According to LC-ωPBE-D3(BJ)/SMD//B3LYP-D4, Ge-Ge bond oxidation by HO<sub>2</sub>⁻ in water (Ge cluster model Ge(GeH<sub>3</sub>)(OH)F-GeH<sub>3</sub>) (3 further explicit waters, etchant at 1 mol/L, multistep oxidation) (remark: this method missed its lab check) has a ΔG<sub>RC</sub> relative to isolated reactants (T = 25 °C) of -1.1 kJ/mol, a relative Gibbs energy of TS1 (Ge-O formation, 25 °C, separated reactants taken as zero) of 20.5 kJ/mol, a free energy of the adduct intermediate relative to the isolated reactants at 25 °C of -9.1 kJ/mol, a ΔG(isolated reactants → TS2) at 25 °C (Ge-O forms while Ge-Ge and O-O break in TS2) of 86.2 kJ/mol and a relative Gibbs energy of the post-reaction complex (25 °C, separated reactants as zero) of -390.6 kJ/mol.
According to PBE0-D3(BJ)//ωB97X-D3(BJ), gaseous SiF3(iPr-amd) (name: (N,N'-diisopropylacetamidinato)trifluorosilane) (remark: not checked against measurements) has a vertical IP of 8.38 eV and an adiabatic ionization potential of 8.05 eV.
According to rev-vdW-DF2, As_Sn in free-standing monolayer 1T-SnSe<sub>2</sub> (remark: a lower bound, as the guest's own compounds aren't counted; not checked against measurements) has an E<sub>f</sub>(q = 0), Sn-rich, μ_As = μ(solid As) of 1.35 eV and an E<sub>f</sub>(q = 0), Se-rich, μ_As = μ(solid As) of 0.54 eV.
According to transition-state theory on r2SCAN+rVV10 with rev-vdW-DF2's prefactor, Sb/β-Mo<sub>2</sub>N(001) (single adatom, clean surface) (remark: this method missed its lab check on barriers; the slab's magnetism may be an artefact) has a single-path hopping rate in the most favourable direction at 25 °C of 1e-18 s⁻¹, a single-path hopping rate in the most favourable direction at 100 °C of 1.5e-12 s⁻¹, a single-path hopping rate in the most favourable direction at 250 °C of 1.5e-05 s⁻¹ and a single-path hopping rate in the most favourable direction at 400 °C of 0.12 s⁻¹.
At the r2SCAN on r2SCAN+rVV10 geometries level, a surface Hf atom (bonded to 5 O and 2 F, and to F of the adsorbate; 1.3 Å below the adsorbate-free surface's top heavy atom) beside reacted NF3 (split into NO (with O from the slab, with no bond to the surface) and 3 × F (on Hf)) on fluorinated monoclinic HfO2(001), with 7.6 bridging F per nm² (coverage 0.95 per nm²) (remark: one of several forms of this termination; the surface is metastable, as it has a lower form; other products may be lower) shows a Bader effective charge of hafnium in the ground state of 2.72 e and a Bader charge of Hf with the core hole (hole charge included) of 2.89 e.
According to rev-vdW-DF2, Al(C5H7O2)Cl<sub>2</sub> adsorbed on Al-terminated Ni<sub>2</sub>Al<sub>3</sub>(10-11) (acac: acetylacetonate) has a zero-point energy change on adsorption (ΔZPE) of -0.04 eV, an adsorbate net charge from Bader charge analysis of -2.32 e, a work function change upon adsorption at one adsorbate per 1.93 nm² of 0.27 eV and a harmonic ν<sub>max</sub> of the adsorbate of 3054 cm-1.
At the DFT-r2SCAN level, an In atom (bonded to 5 O; to 6 O without the defect; 1.96 Å from the defect) at an O vacancy (charge +2; the missing O was bonded to 3 In and 1 Ga; nearest metals In at 2.0 Å, In at 2.1 Å, Ga at 2.3 Å, In at 2.5 Å and Ga at 3.3 Å) in amorphous In-Ga oxide (In:Ga = 1:1) (remark: such values missed their lab check, which had only other elements; a learned potential made the glass) shows a nuclear quadrupole interaction constant C_Q(¹¹⁵In) of 305 MHz and a η<sub>Q</sub> of 0.73.
At the RPBE level, an ordered alloy with Rh on 1 of 16 Cu sites in Cu (Fm-3m) (neutral Cu15Rh cell of symmetry Im-3m, in tension along [110], other stresses relaxed) (remark: not checked against measurements; earlier instabilities weren't tested) shows an ideal tensile strength (first maximum of the true stress) of 4.71 GPa, a critical engineering strain ε<sub>c</sub> at peak tensile stress of 7.5 % and a change in ideal tensile strength relative to the pure host of 6.3 %.
At the ωB97X-D3(BJ) level, an intermediate of the gas-phase ligand exchange ZrF4 + SiH2Cl2 → ZrHF3 + SiHCl2F (singlet, with both the old and the new bonds) shows a length of the Zr–F bond that is cleaved in the reaction of 2.35 angstrom, a zirconium-fluorine bond order from Mayer analysis for the bond that the reaction breaks of 0.21, a length of the Si–H bond that is cleaved in the reaction of 1.69 angstrom, a silicon-hydrogen bond order from Mayer analysis for the bond that the reaction breaks of 0.51, a d(Zr–H) for the bond formed by the reaction of 1.98 angstrom and a Mayer bond order (MBO) of the Zr–H bond created during the reaction of 0.42.
At the rev-vdW-DF2 level, the band of the O-H stretch of hydrogen-bonded OH bonded to Si (the lower in wavenumber of 2 such; one mode per cell) at the reacting site before the step O-H* + Si(nPr)(OMe)3 → O-Si(OMe)3* + C3H8 on a-SiO<sub>2</sub> terminated by OH at an areal density of 4.1 nm⁻² (1.5 nm² cell) (remark: not checked against measurements; one small patch, and a learned potential made the glass) shows an infrared intensity per cell for polarization perpendicular to the surface of 0.0 km/mol.
At the LAK on r2SCAN geometries level, an O atom (bonded to 1 Ga and 2 Zn at 1.80 to 1.92 Å) in amorphous Ga-Zn oxide (Ga:Zn = 1:2) (defect-free, quenched sample 5) (remark: such values missed their lab check; a learned potential made the glass) shows a ¹⁷O quadrupolar coupling constant C_Q of 4.14 MHz.
At the HISS level, N on Si's site near the interface of Si3N4 on Si(001) (9.0 Å into the Si from interface 2) (remark: one site in one model; the same calculation in HSE06 missed its lab check) shows an energy of the +1/0 charge transition level above the valence-band maximum of silicon of 0.14 eV and an energy of the 0/-1 charge transition level above the valence-band maximum of silicon of 1.19 eV.